{"formula": "rhombohedral GaAl₃Sb₄", "sg": "R3m", "case": "Hg_Ga center, 1 in 4", "xc": "PBE", "substitution energy [eV]": 0.93}